Relaxed structures from a DFT study of Co(CH3CH(CH2)NC(CH3)NCH(CH3)CH3) adsorbed on Co/Si-terminated CoSi(100) precovered with 15.4 Si per nm²

They can include metastable forms and reference structures, such as a clean host or a free molecule. Learned potentials proposed many of the starting structures, and made any amorphous part.

A slab (C8Co65H16N2Si88), relaxed in rev-vdW-DF2 with the first 64 atoms held:
179
Lattice="12.4992 0 0 0 12.4992 0 0 0 27.5" pbc="T T F"
Co 0 2.219 6
Co 6.25 2.219 6
Co 3.125 5.344 6
Co 9.374 5.344 6
Co 0 8.469 6
Co 6.25 8.469 6
Co 3.125 11.594 6
Co 9.374 11.594 6
Si 0.983 0 6.055
Si 7.232 0 6.055
Si 4.107 3.125 6.055
Si 10.357 3.125 6.055
Si 0.983 6.25 6.055
Si 7.232 6.25 6.055
Si 4.107 9.374 6.055
Si 10.357 9.374 6.055
Si 4.687 0.58 6.874
Si 10.937 0.58 6.874
Co 2.468 1.562 6.929
Co 8.718 1.562 6.929
Si 1.562 3.704 6.874
Si 7.812 3.704 6.874
Co 5.593 4.687 6.929
Co 11.842 4.687 6.929
Si 4.687 6.829 6.874
Si 10.937 6.829 6.874
Co 2.468 7.812 6.929
Co 8.718 7.812 6.929
Si 1.562 9.954 6.874
Si 7.812 9.954 6.874
Co 5.593 10.937 6.929
Co 11.842 10.937 6.929
Co 4.687 2.468 8.21
Co 10.937 2.468 8.21
Co 1.562 5.593 8.21
Co 7.812 5.593 8.21
Co 4.687 8.718 8.21
Co 10.937 8.718 8.21
Co 1.562 11.842 8.21
Co 7.812 11.842 8.21
Si 0.58 1.562 8.264
Si 6.829 1.562 8.264
Si 3.704 4.687 8.264
Si 9.954 4.687 8.264
Si 0.58 7.812 8.264
Si 6.829 7.812 8.264
Si 3.704 10.937 8.264
Si 9.954 10.937 8.264
Co 5.344 0 9.138
Co 11.594 0 9.138
Si 3.125 0.983 9.084
Si 9.374 0.983 9.084
Co 2.219 3.125 9.138
Co 8.469 3.125 9.138
Si 0 4.107 9.084
Si 6.25 4.107 9.084
Co 5.344 6.25 9.138
Co 11.594 6.25 9.138
Si 3.125 7.232 9.084
Si 9.374 7.232 9.084
Co 2.219 9.374 9.138
Co 8.469 9.374 9.138
Si 0 10.357 9.084
Si 6.25 10.357 9.084
Co -0.001 2.222 10.45
Co 6.242 2.213 10.438
Co 3.111 5.331 10.445
Co 9.364 5.338 10.427
Co 12.495 8.438 10.439
Co 6.241 8.452 10.421
Co 3.144 11.597 10.438
Co 9.396 11.585 10.418
Si 0.997 0.018 10.473
Si 7.247 0.012 10.455
Si 4.109 3.13 10.508
Si 10.349 3.109 10.507
Si 0.976 6.245 10.488
Si 7.229 6.254 10.47
Si 4.111 9.377 10.475
Si 10.367 9.37 10.47
Si 4.705 0.597 11.323
Si 10.961 0.565 11.284
Si 1.558 3.711 11.309
Si 7.791 3.721 11.258
Co 5.584 4.719 11.35
Si 4.67 6.83 11.304
Si 10.921 6.828 11.294
Co 8.737 7.824 11.315
Si 1.573 9.941 11.275
Si 7.814 9.95 11.256
Co 11.89 10.903 11.311
Co 5.61 10.956 11.315
Co 8.745 1.524 11.354
Co 2.488 1.583 11.368
Co 11.824 4.7 11.373
Co 2.47 7.819 11.355
Co 1.639 11.799 12.626
Co 7.865 11.802 12.586
Si 6.841 1.489 12.734
Co 10.917 2.43 12.711
Co 4.706 2.481 12.736
Si 9.905 4.683 12.725
Co 1.532 5.565 12.718
Co 7.795 5.645 12.685
Si 0.583 7.744 12.742
Si 6.822 7.804 12.677
Co 4.702 8.691 12.669
Co 10.956 8.672 12.703
Si 3.766 10.886 12.722
Si 10.008 10.893 12.734
Si 0.606 1.531 12.772
Si 3.702 4.66 12.772
Co 8.371 3.104 13.405
Si 6.255 10.319 13.411
Co 11.685 12.397 13.433
Si 9.495 0.761 13.534
Si 3.16 0.919 13.476
Si 12.423 3.99 13.484
Si 6.267 4.128 13.461
Si 3.092 7.17 13.477
Si 9.299 7.263 13.475
Co 8.388 9.431 13.515
Si 12.488 10.244 13.457
Co 2.134 3.086 13.648
Co 2.182 9.326 13.636
Co 5.344 12.42 13.642
Co 11.462 6.157 13.672
Co 5.231 6.254 13.683
Si 2.157 11.321 14.841
Si 8.05 11.629 14.924
Si 9.932 2.893 14.999
Si 1.784 5.061 15.021
Si 11.346 8.132 14.986
Si 5.459 8.644 15.018
Si 7.441 1.852 15.146
Si 7.992 5.853 15.095
Si 5.289 2.821 15.229
Si 11.572 1.201 15.288
Si 7.832 8.216 15.431
Si 10.316 5.14 15.498
Si 3.795 6.157 15.635
Si 12.392 11.474 15.643
Si 4.053 12.407 15.628
Si 3.083 2.104 15.694
Si 3.158 8.466 15.708
Si 0.903 9.17 15.666
Si 0.878 2.894 15.791
Si 5.845 5.081 15.835
Si 5.936 11.01 15.794
Co 9.28 0.798 15.903
Si 12.378 6.17 16.018
Si 9.746 8.975 16.532
Si 10.165 11.296 16.477
H 8.532 2.932 17.415
N 9.17 1.052 17.906
N 9.928 11.402 18.255
H 6.628 1.771 18.44
C 8.702 2.393 18.359
H 12.415 10.087 18.357
H 10.708 3.211 18.481
C 9.907 8.911 18.457
C 9.495 0.1 18.759
H 10.566 8.094 18.789
H 8.888 8.667 18.804
C 7.331 2.368 19.043
C 9.78 3.216 19.075
H 6.936 3.394 19.101
C 10.365 10.253 19.088
H 9.441 4.261 19.154
C 11.882 10.283 19.302
H 12.213 11.264 19.676
H 12.183 9.511 20.025
H 7.343 1.955 20.06
H 10.021 2.867 20.088
H 9.875 10.338 20.069
C 9.399 0.211 20.26
H 9.114 1.208 20.587
H 8.648 12 20.64
H 10.362 12.457 20.727

A slab (C8Co65H16N2Si88), relaxed in rev-vdW-DF2 with the first 64 atoms held:
179
Lattice="12.4992 0 0 0 12.4992 0 0 0 27.5" pbc="T T F"
Co 0 2.219 6
Co 6.25 2.219 6
Co 3.125 5.344 6
Co 9.374 5.344 6
Co 0 8.469 6
Co 6.25 8.469 6
Co 3.125 11.594 6
Co 9.374 11.594 6
Si 0.983 0 6.055
Si 7.232 0 6.055
Si 4.107 3.125 6.055
Si 10.357 3.125 6.055
Si 0.983 6.25 6.055
Si 7.232 6.25 6.055
Si 4.107 9.374 6.055
Si 10.357 9.374 6.055
Si 4.687 0.58 6.874
Si 10.937 0.58 6.874
Co 2.468 1.562 6.929
Co 8.718 1.562 6.929
Si 1.562 3.704 6.874
Si 7.812 3.704 6.874
Co 5.593 4.687 6.929
Co 11.842 4.687 6.929
Si 4.687 6.829 6.874
Si 10.937 6.829 6.874
Co 2.468 7.812 6.929
Co 8.718 7.812 6.929
Si 1.562 9.954 6.874
Si 7.812 9.954 6.874
Co 5.593 10.937 6.929
Co 11.842 10.937 6.929
Co 4.687 2.468 8.21
Co 10.937 2.468 8.21
Co 1.562 5.593 8.21
Co 7.812 5.593 8.21
Co 4.687 8.718 8.21
Co 10.937 8.718 8.21
Co 1.562 11.842 8.21
Co 7.812 11.842 8.21
Si 0.58 1.562 8.264
Si 6.829 1.562 8.264
Si 3.704 4.687 8.264
Si 9.954 4.687 8.264
Si 0.58 7.812 8.264
Si 6.829 7.812 8.264
Si 3.704 10.937 8.264
Si 9.954 10.937 8.264
Co 5.344 0 9.138
Co 11.594 0 9.138
Si 3.125 0.983 9.084
Si 9.374 0.983 9.084
Co 2.219 3.125 9.138
Co 8.469 3.125 9.138
Si 0 4.107 9.084
Si 6.25 4.107 9.084
Co 5.344 6.25 9.138
Co 11.594 6.25 9.138
Si 3.125 7.232 9.084
Si 9.374 7.232 9.084
Co 2.219 9.374 9.138
Co 8.469 9.374 9.138
Si 0 10.357 9.084
Si 6.25 10.357 9.084
Co 0.01 2.209 10.428
Co 6.263 2.241 10.417
Co 9.37 5.327 10.446
Co 3.126 5.351 10.449
Co 6.232 8.446 10.426
Co 0.015 8.452 10.43
Co 3.128 11.573 10.43
Co 9.374 11.591 10.414
Si 7.234 0.029 10.459
Si 10.364 3.13 10.49
Si 4.116 3.153 10.482
Si 0.983 6.247 10.498
Si 7.229 6.239 10.497
Si 4.109 9.37 10.487
Si 10.374 9.358 10.451
Si 0.984 12.488 10.467
Si 4.713 0.571 11.277
Si 10.944 0.569 11.277
Co 2.481 1.545 11.291
Co 8.733 1.578 11.318
Si 1.575 3.705 11.299
Si 7.821 3.718 11.314
Si 4.682 6.84 11.335
Si 10.94 6.789 11.301
Co 8.729 7.811 11.318
Si 1.553 9.948 11.3
Si 7.796 9.969 11.251
Co 5.604 10.938 11.313
Co 5.596 4.718 11.396
Co 11.847 4.679 11.392
Co 2.48 7.833 11.361
Co 11.856 10.935 11.37
Co 4.711 2.444 12.573
Co 10.976 8.636 12.616
Si 9.951 10.901 12.585
Co 7.805 11.905 12.604
Si 0.628 1.454 12.73
Co 11.01 2.38 12.654
Co 1.569 5.601 12.717
Co 7.789 5.592 12.734
Si 6.82 7.791 12.693
Co 4.711 8.733 12.719
Si 3.747 10.893 12.726
Co 1.561 11.788 12.651
Si 6.825 1.591 12.756
Si 3.726 4.667 12.811
Si 9.956 4.657 12.804
Si 0.605 7.811 12.754
Si 3.18 0.886 13.366
Si 9.373 0.948 13.445
Co 8.434 9.423 13.425
Si 6.294 10.331 13.44
Co 2.255 2.997 13.477
Co 8.496 3.048 13.529
Si 0.049 3.953 13.476
Si 6.272 4.009 13.542
Si 3.113 7.242 13.479
Si 9.338 7.253 13.469
Si 12.402 10.291 13.598
Co 5.368 12.43 13.573
Co 5.254 6.233 13.696
Co 11.536 6.154 13.687
Co 2.133 9.443 13.73
Co 11.444 12.46 13.832
Si 11.261 8.306 14.902
Si 9.429 11.11 14.932
Si 2.161 11.54 14.891
Si 11.633 1.999 14.961
Si 7.481 12.453 15.013
Si 1.445 5.367 15.087
Si 7.821 6.048 15.071
Si 5.34 8.845 15.139
Si 7.716 8.393 15.35
Si 3.508 2.481 15.368
Si 4.076 0.183 15.543
Si 10.191 5.436 15.509
Si 3.71 6.083 15.542
Si 7.595 2.237 15.576
Si 9.706 3.152 15.579
Si 1.215 3.082 15.661
Si 3.044 8.406 15.71
Si 5.607 3.532 15.757
Si 0.902 9.379 15.825
Co 11.394 10.467 15.887
Si 5.766 11.154 15.912
Si 0.204 12.293 15.854
Si 12.21 6.56 16.174
Si 9.659 9.047 16.406
Si 5.885 5.755 16.501
H 10.101 0.717 17.274
C 0.322 0.164 17.725
N 11.174 10.829 17.896
H 0.492 1.228 17.951
H 8.859 7.189 18.02
H 1.221 12.11 18.052
N 9.882 8.946 18.168
C 10.404 0.614 18.328
C 11.583 12.145 18.446
H 10.674 1.613 18.705
C 10.557 9.995 18.716
H 9.527 0.255 18.888
C 9.196 7.826 18.861
H 7.282 8.851 18.916
H 11.026 6.683 19.092
H 11.841 12.034 19.512
C 7.918 8.254 19.588
C 10.138 6.945 19.685
H 7.348 7.36 19.883
H 9.617 6.013 19.95
C 10.548 10.199 20.211
H 8.114 8.845 20.493
H 9.992 11.111 20.477
H 10.47 7.417 20.621
H 11.574 10.309 20.591
H 10.082 9.362 20.728

A slab (C8Co65H16N2Si88), relaxed in rev-vdW-DF2 with the first 64 atoms held:
179
Lattice="12.4992 0 0 0 12.4992 0 0 0 27.5" pbc="T T F"
Co 0 2.219 6
Co 6.25 2.219 6
Co 3.125 5.344 6
Co 9.374 5.344 6
Co 0 8.469 6
Co 6.25 8.469 6
Co 3.125 11.594 6
Co 9.374 11.594 6
Si 0.983 0 6.055
Si 7.232 0 6.055
Si 4.107 3.125 6.055
Si 10.357 3.125 6.055
Si 0.983 6.25 6.055
Si 7.232 6.25 6.055
Si 4.107 9.374 6.055
Si 10.357 9.374 6.055
Si 4.687 0.58 6.874
Si 10.937 0.58 6.874
Co 2.468 1.562 6.929
Co 8.718 1.562 6.929
Si 1.562 3.704 6.874
Si 7.812 3.704 6.874
Co 5.593 4.687 6.929
Co 11.842 4.687 6.929
Si 4.687 6.829 6.874
Si 10.937 6.829 6.874
Co 2.468 7.812 6.929
Co 8.718 7.812 6.929
Si 1.562 9.954 6.874
Si 7.812 9.954 6.874
Co 5.593 10.937 6.929
Co 11.842 10.937 6.929
Co 4.687 2.468 8.21
Co 10.937 2.468 8.21
Co 1.562 5.593 8.21
Co 7.812 5.593 8.21
Co 4.687 8.718 8.21
Co 10.937 8.718 8.21
Co 1.562 11.842 8.21
Co 7.812 11.842 8.21
Si 0.58 1.562 8.264
Si 6.829 1.562 8.264
Si 3.704 4.687 8.264
Si 9.954 4.687 8.264
Si 0.58 7.812 8.264
Si 6.829 7.812 8.264
Si 3.704 10.937 8.264
Si 9.954 10.937 8.264
Co 5.344 0 9.138
Co 11.594 0 9.138
Si 3.125 0.983 9.084
Si 9.374 0.983 9.084
Co 2.219 3.125 9.138
Co 8.469 3.125 9.138
Si 0 4.107 9.084
Si 6.25 4.107 9.084
Co 5.344 6.25 9.138
Co 11.594 6.25 9.138
Si 3.125 7.232 9.084
Si 9.374 7.232 9.084
Co 2.219 9.374 9.138
Co 8.469 9.374 9.138
Si 0 10.357 9.084
Si 6.25 10.357 9.084
Co 6.253 2.196 10.423
Co 12.495 2.206 10.43
Co 3.128 5.325 10.421
Co 9.372 5.345 10.432
Si 0.982 6.256 10.447
Co 0.001 8.463 10.429
Co 6.257 8.483 10.414
Co 3.121 11.593 10.433
Si 4.12 3.113 10.48
Si 10.357 3.127 10.487
Si 7.239 6.258 10.481
Si 4.115 9.392 10.481
Si 10.358 9.379 10.507
Co 9.374 11.586 10.452
Si 0.977 12.497 10.49
Si 7.234 12.492 10.502
Si 4.697 0.567 11.304
Si 10.948 0.571 11.309
Co 2.474 1.574 11.328
Co 8.731 1.551 11.322
Si 1.547 3.698 11.273
Si 7.82 3.699 11.279
Co 5.631 4.672 11.304
Si 4.698 6.834 11.263
Si 10.936 6.825 11.299
Co 2.495 7.803 11.304
Co 8.723 7.811 11.346
Si 1.565 9.958 11.289
Si 7.818 9.97 11.31
Co 11.815 4.688 11.368
Co 11.834 10.944 11.403
Co 5.61 10.952 11.361
Co 1.572 5.565 12.58
Co 4.71 8.733 12.617
Si 0.619 1.556 12.741
Co 4.702 2.425 12.656
Co 11.001 2.436 12.684
Si 3.775 4.637 12.7
Co 7.823 5.602 12.674
Si 0.637 7.743 12.707
Si 6.811 7.825 12.744
Co 10.992 8.659 12.697
Co 1.563 11.85 12.692
Co 7.798 11.857 12.747
Si 6.813 1.51 12.789
Si 9.948 4.668 12.796
Si 3.709 10.89 12.762
Si 9.963 10.905 12.828
Si 3.143 0.922 13.416
Si 9.404 0.94 13.426
Si 6.292 4.024 13.442
Co 5.335 6.199 13.422
Si 3.21 7.116 13.422
Co 8.463 3.041 13.453
Si 0.004 4.069 13.511
Si 9.396 7.146 13.494
Co 2.244 9.259 13.467
Co 8.465 9.29 13.52
Si 0.061 10.237 13.488
Si 6.285 10.246 13.531
Co 2.204 3.162 13.593
Co 11.576 6.204 13.668
Co 5.243 12.33 13.685
Co 11.545 12.464 13.737
Si 2.155 5.228 14.738
Si 7.268 6.267 14.928
Si 11.727 8.321 15.014
Si 11.481 2.301 15.067
Si 1.299 11.822 15.081
Si 7.847 12.44 15.152
Si 3.482 8.718 15.287
Si 3.213 2.259 15.521
Si 7.569 2.261 15.505
Si 5.365 3.193 15.468
Si 9.504 3.511 15.484
Si 7.507 8.535 15.485
Si 9.68 9.388 15.527
Si 10.185 11.704 15.514
Si 10.02 5.826 15.579
Si 1.235 9.53 15.645
Si 3.63 12.452 15.609
Si 5.152 5.514 15.664
Si 1.103 3.278 15.858
Si 5.776 11.604 15.896
Si 12.318 6.163 15.978
Si 12.07 0.395 16.33
Si 5.491 9.359 16.387
Si 3.26 6.736 16.565
Co 1.597 5.268 16.836
H 3.154 9.193 17.983
C 5.272 8.883 18.247
N 3.427 7.191 18.316
H 2.267 2.588 18.479
H 12.4 3.621 18.473
H 5.913 8.018 18.483
C 3.811 8.591 18.647
N 2.088 5.35 18.722
H 5.654 9.739 18.828
C 2.954 6.25 19.181
C 2.424 3.008 19.484
C 0.115 4.048 19.463
H 3.503 3.19 19.607
H 12.047 4.986 19.559
C 1.612 4.294 19.651
H 3.494 10.193 20.019
C 3.466 9.094 20.052
H 2.11 2.257 20.224
H 12.26 3.341 20.228
H 2.449 8.797 20.347
C 3.533 6.17 20.575
H 4.457 6.75 20.633
H 1.738 4.658 20.683
H 3.781 5.128 20.812
H 4.175 8.773 20.824
H 2.84 6.532 21.349

A slab (C8Co65H16N2Si88), relaxed in rev-vdW-DF2 with the first 64 atoms held:
179
Lattice="12.4992 0 0 0 12.4992 0 0 0 27.5" pbc="T T F"
Co 0 2.219 6
Co 6.25 2.219 6
Co 3.125 5.344 6
Co 9.374 5.344 6
Co 0 8.469 6
Co 6.25 8.469 6
Co 3.125 11.594 6
Co 9.374 11.594 6
Si 0.983 0 6.055
Si 7.232 0 6.055
Si 4.107 3.125 6.055
Si 10.357 3.125 6.055
Si 0.983 6.25 6.055
Si 7.232 6.25 6.055
Si 4.107 9.374 6.055
Si 10.357 9.374 6.055
Si 4.687 0.58 6.874
Si 10.937 0.58 6.874
Co 2.468 1.562 6.929
Co 8.718 1.562 6.929
Si 1.562 3.704 6.874
Si 7.812 3.704 6.874
Co 5.593 4.687 6.929
Co 11.842 4.687 6.929
Si 4.687 6.829 6.874
Si 10.937 6.829 6.874
Co 2.468 7.812 6.929
Co 8.718 7.812 6.929
Si 1.562 9.954 6.874
Si 7.812 9.954 6.874
Co 5.593 10.937 6.929
Co 11.842 10.937 6.929
Co 4.687 2.468 8.21
Co 10.937 2.468 8.21
Co 1.562 5.593 8.21
Co 7.812 5.593 8.21
Co 4.687 8.718 8.21
Co 10.937 8.718 8.21
Co 1.562 11.842 8.21
Co 7.812 11.842 8.21
Si 0.58 1.562 8.264
Si 6.829 1.562 8.264
Si 3.704 4.687 8.264
Si 9.954 4.687 8.264
Si 0.58 7.812 8.264
Si 6.829 7.812 8.264
Si 3.704 10.937 8.264
Si 9.954 10.937 8.264
Co 5.344 0 9.138
Co 11.594 0 9.138
Si 3.125 0.983 9.084
Si 9.374 0.983 9.084
Co 2.219 3.125 9.138
Co 8.469 3.125 9.138
Si 0 4.107 9.084
Si 6.25 4.107 9.084
Co 5.344 6.25 9.138
Co 11.594 6.25 9.138
Si 3.125 7.232 9.084
Si 9.374 7.232 9.084
Co 2.219 9.374 9.138
Co 8.469 9.374 9.138
Si 0 10.357 9.084
Si 6.25 10.357 9.084
Co 0.008 2.216 10.421
Co 6.235 2.189 10.415
Co 3.139 5.342 10.442
Co 9.386 5.347 10.424
Co 0.024 8.45 10.44
Co 6.244 8.477 10.433
Co 3.124 11.577 10.448
Co 9.352 11.576 10.425
Si 4.11 3.119 10.473
Si 10.366 3.141 10.475
Si 1 6.253 10.469
Si 7.238 6.265 10.459
Si 4.114 9.383 10.527
Si 10.366 9.379 10.466
Si 0.986 12.494 10.492
Si 7.218 12.481 10.483
Si 10.922 0.601 11.242
Si 4.664 0.561 11.317
Co 8.722 1.548 11.287
Si 1.556 3.708 11.291
Si 7.815 3.686 11.257
Co 5.627 4.668 11.305
Si 4.73 6.838 11.31
Si 10.944 6.822 11.287
Co 8.719 7.829 11.316
Si 1.559 9.938 11.332
Si 7.808 9.96 11.313
Co 11.839 10.933 11.328
Co 2.461 1.584 11.352
Co 11.856 4.713 11.353
Co 2.514 7.82 11.36
Co 5.574 10.951 11.413
Co 10.956 2.499 12.629
Co 7.849 5.577 12.591
Co 10.991 8.666 12.612
Si 6.832 1.508 12.698
Co 4.706 2.418 12.662
Si 3.775 4.611 12.713
Si 9.961 4.658 12.748
Co 1.593 5.549 12.666
Si 0.645 7.714 12.715
Si 9.942 10.927 12.74
Co 1.561 11.806 12.674
Co 7.771 11.836 12.704
Si 0.583 1.561 12.756
Si 6.859 7.806 12.751
Co 4.74 8.719 12.759
Si 3.688 10.883 12.853
Co 11.509 0.052 13.416
Si 9.37 0.911 13.414
Si 6.322 4.023 13.432
Si 3.199 7.11 13.423
Si 9.393 7.195 13.419
Si 3.052 0.952 13.472
Co 8.443 3.024 13.451
Si 12.464 4.068 13.502
Co 5.394 6.12 13.502
Si 12.417 10.411 13.506
Co 8.53 9.324 13.568
Si 6.281 10.351 13.554
Co 5.194 0.012 13.736
Co 2.179 3.139 13.654
Co 11.491 6.231 13.67
Co 2.158 9.281 13.709
Si 11.868 8.383 14.752
Si 2.19 5.152 14.865
Si 7.79 5.861 14.926
Si 5.359 2.32 14.961
Si 7.905 12.137 15.132
Si 11.516 1.473 15.163
Si 9.806 3.107 15.312
Si 1.661 11.007 15.283
Si 9.605 10.477 15.446
Si 7.733 2.011 15.504
Si 10.187 5.464 15.47
Si 4.209 6.076 15.49
Si 7.741 8.169 15.464
Si 5.58 9.185 15.505
Si 3.418 8.297 15.577
Si 11.769 11.636 15.631
Si 3.601 12.382 15.607
Si 3.042 2.218 15.706
Si 0.784 2.978 15.683
Si 6.007 4.638 15.87
Si 5.757 11.492 15.958
Si 1.282 8.868 16.231
Si 0.488 5.258 16.449
Co 11.486 6.958 16.363
Si 9.788 8.458 16.638
H 8.547 10.141 18.166
H 10.997 4.281 18.297
C 1.002 5.483 18.281
H 1.752 6.294 18.307
N 11.515 6.986 18.325
N 9.934 8.677 18.419
H 1.448 4.587 18.738
H 10.604 11.268 18.862
C 12.243 5.902 19.047
C 9.087 9.727 19.039
C 10.801 7.841 19.052
C 11.305 4.709 19.265
H 7.468 8.347 19.463
C 9.884 10.903 19.61
H 11.812 3.921 19.842
H 10.391 5.004 19.801
H 9.195 11.727 19.848
H 0.062 6.28 20.03
C 7.995 9.176 19.961
H 7.26 9.969 20.166
H 10.438 10.655 20.527
C 10.945 7.899 20.553
H 11.998 8.057 20.828
H 8.372 8.815 20.927
H 10.615 6.958 21.018
H 10.361 8.71 20.985

A slab (Co64Si88), relaxed in rev-vdW-DF2 with the first 64 atoms held:
152
Lattice="12.4992 0 0 0 12.4992 0 0 0 27.5" pbc="T T F"
Co 0 2.219 6
Co 6.25 2.219 6
Co 3.125 5.344 6
Co 9.374 5.344 6
Co 0 8.469 6
Co 6.25 8.469 6
Co 3.125 11.594 6
Co 9.374 11.594 6
Si 0.983 0 6.055
Si 7.232 0 6.055
Si 4.107 3.125 6.055
Si 10.357 3.125 6.055
Si 0.983 6.25 6.055
Si 7.232 6.25 6.055
Si 4.107 9.374 6.055
Si 10.357 9.374 6.055
Si 4.687 0.58 6.874
Si 10.937 0.58 6.874
Co 2.468 1.562 6.929
Co 8.718 1.562 6.929
Si 1.562 3.704 6.874
Si 7.812 3.704 6.874
Co 5.593 4.687 6.929
Co 11.842 4.687 6.929
Si 4.687 6.829 6.874
Si 10.937 6.829 6.874
Co 2.468 7.812 6.929
Co 8.718 7.812 6.929
Si 1.562 9.954 6.874
Si 7.812 9.954 6.874
Co 5.593 10.937 6.929
Co 11.842 10.937 6.929
Co 4.687 2.468 8.21
Co 10.937 2.468 8.21
Co 1.562 5.593 8.21
Co 7.812 5.593 8.21
Co 4.687 8.718 8.21
Co 10.937 8.718 8.21
Co 1.562 11.842 8.21
Co 7.812 11.842 8.21
Si 0.58 1.562 8.264
Si 6.829 1.562 8.264
Si 3.704 4.687 8.264
Si 9.954 4.687 8.264
Si 0.58 7.812 8.264
Si 6.829 7.812 8.264
Si 3.704 10.937 8.264
Si 9.954 10.937 8.264
Co 5.344 0 9.138
Co 11.594 0 9.138
Si 3.125 0.983 9.084
Si 9.374 0.983 9.084
Co 2.219 3.125 9.138
Co 8.469 3.125 9.138
Si 0 4.107 9.084
Si 6.25 4.107 9.084
Co 5.344 6.25 9.138
Co 11.594 6.25 9.138
Si 3.125 7.232 9.084
Si 9.374 7.232 9.084
Co 2.219 9.374 9.138
Co 8.469 9.374 9.138
Si 0 10.357 9.084
Si 6.25 10.357 9.084
Si 0.991 0.001 10.445
Co 0.008 2.216 10.425
Co 6.259 2.238 10.417
Co 3.122 5.347 10.448
Co 0.011 8.447 10.427
Co 6.247 8.45 10.439
Si 10.376 9.348 10.448
Co 3.142 11.576 10.419
Co 9.369 11.575 10.419
Si 7.233 0.013 10.472
Si 10.364 3.138 10.489
Si 4.115 3.156 10.482
Co 9.368 5.336 10.454
Si 0.981 6.242 10.503
Si 7.227 6.244 10.505
Si 4.117 9.376 10.481
Si 4.71 0.572 11.277
Si 10.941 0.571 11.265
Co 2.477 1.552 11.282
Co 8.721 1.576 11.302
Si 1.571 3.711 11.301
Si 7.812 3.719 11.312
Si 4.681 6.837 11.329
Si 10.941 6.804 11.305
Co 2.484 7.832 11.341
Co 8.729 7.816 11.345
Si 1.56 9.949 11.283
Si 7.803 9.963 11.282
Co 5.618 10.938 11.327
Co 11.857 10.94 11.343
Co 5.589 4.721 11.407
Co 11.834 4.693 11.403
Co 4.705 2.447 12.575
Co 10.987 8.656 12.64
Si 9.959 10.847 12.572
Co 1.58 11.816 12.602
Si 0.628 1.47 12.732
Co 11.008 2.386 12.654
Co 1.553 5.594 12.725
Co 7.779 5.576 12.743
Si 0.609 7.787 12.742
Si 6.826 7.775 12.733
Co 4.722 8.727 12.698
Si 3.749 10.902 12.73
Co 7.822 11.893 12.655
Si 6.813 1.588 12.752
Si 3.708 4.661 12.817
Si 9.954 4.65 12.822
Si 3.173 0.895 13.36
Si 9.376 0.99 13.39
Co 2.252 2.988 13.48
Co 8.48 3.037 13.537
Si 0.043 3.939 13.476
Si 9.358 7.202 13.466
Si 3.098 7.258 13.458
Co 8.461 9.387 13.531
Si 6.295 10.323 13.46
Si 12.467 10.299 13.504
Si 6.254 4.006 13.561
Co 2.153 9.447 13.643
Co 5.339 12.428 13.584
Co 5.213 6.233 13.709
Co 11.515 6.187 13.742
Co 11.442 12.414 13.733
Si 9.47 11.459 14.854
Si 2.011 11.551 14.856
Si 7.341 0.046 14.995
Si 11.681 1.838 15.009
Si 11.312 8.335 14.956
Si 1.254 5.401 15.125
Si 7.834 5.973 15.1
Si 5.25 8.802 15.091
Si 3.444 2.437 15.405
Si 7.571 8.289 15.362
Si 3.983 0.12 15.549
Si 10.162 5.335 15.533
Si 3.567 6.095 15.533
Si 7.565 2.292 15.615
Si 9.744 3.038 15.551
Si 1.165 3.067 15.644
Si 2.954 8.441 15.677
Si 0.812 9.455 15.739
Si 5.535 3.498 15.767
Si 5.725 11.128 15.894
Si 9.483 9.42 15.999
Si 12.419 11.794 15.951
Si 12.032 6.529 16.338
Si 5.782 5.743 16.386
